Calculated properties

Within HSE06, Ru$_2$RhAl (space group P2/m) is found to have a theoretical energy gap of 0.00 eV.
ScGaO$_2$Se (space group P4mm) was studied in GW (G0W0 from HSE06), where its theoretical energy gap equals 3.16 eV.
Ag$_2$TlGaSSe$_3$ (space group P1) was studied in HSE06, where its theoretical energy gap equals 0.82 eV.
Mg2Zn3Te5 (space group I-4m2) was studied in HSE06, where its theoretical energy gap equals 2.46 eV.
RbKCa2As2 (space group P4mm) was studied in evGW0@PBEsol, where its theoretical energy gap equals 2.22 eV.
ZnSiAsSb (space group Cc) was studied in HSE06, where its theoretical energy gap equals 1.45 eV.
Within HSEsol, Nb$_4$Ir$_4$Ga$_2$BiSb (space group I-4) is found to have a theoretical energy gap of 1.02 eV.
Within HSE06, KNaCu2Se2 (space group P-3m1) is found to have a theoretical energy gap of 1.22 eV.